Computed values

At the HSE06 on r²SCAN geometries level, an O atom (bonded to 1 Ga and 3 Zn; 1.82 Å from the defect) at an O vacancy with one H 3.7 Å away (charge -1; as H on metal; the missing O was bonded to 1 Ga and 3 Zn; the metals nearest to the vacant site are Ga at 1.3 Å, Ga at 1.7 Å, Zn at 2.3 Å, Zn at 3.3 Å and Zn at 3.4 Å) in amorphous In-Ga-Zn-O (In:Ga:Zn = 1:3:6) (remark: such values missed their lab check; a learned potential made the glass; metals trap two of the electrons, and in HSE06 such forms are almost never as stable as charge +1; the sign means little, as η is near 1) shows a quadrupole coupling C_Q of ¹⁷O of 2.70 MHz.

According to rev-vdW-DF2, the band of the torsion of CH3 bonded to N (the higher in wavenumber of 2 such; 6 modes per cell) at the reacting site after the step Ta(NMe2)5 → Ta(NMe2)4* + NMe2* on pristine Ru(0001) (1.0 nm² per periodic cell) (remark: such values missed their lab check in r2SCAN+rVV10; the product may have lower forms) has a harmonic wavenumber (intensity-weighted mean) of 374 cm-1.